DFT results

Compound  Space group  System  Functional  Remark  Initial-state O 1s core-level binding energy shift relative to the pristine crystal, averaged over 2 atoms at 3.2 Å from the defect center (lower value of 2 inequivalent site types at that distance) [eV]  O 1s BE shift vs. defect-free bulk in the initial-state approximation (single atom 3.2 Å from the defect centre, higher-valued of 2 environments at this distance) [eV]  Initial-state ΔBE(O 1s) vs. defect-free crystal (single atom at r = 3.3 Å from defect center) [eV]  Initial-state ΔBE(O 1s) vs. defect-free crystal (single atom at r = 3.4 Å from defect center) [eV]  Initial-state ΔBE(O 1s) vs. defect-free crystal (single atom at r = 4.0 Å from defect center) [eV]
monoclinic HfO2  P21/c  Y on Hf's site next to a vacancy of O, charge -1, on the O site with 3 Hf at 2.04 to 2.14 Å  r2SCAN meta-GGA  such values missed their lab check  -0.45  -0.10  -0.20  -0.06  -0.14